Computed values

HSE12s run on Zr2V3Ir (P63/mmc), (10-10) surface, 13.3 Å film (remark: doubtful: it includes the strain energy of another functional's geometry) finished: γ_surf = 2.47 J m-2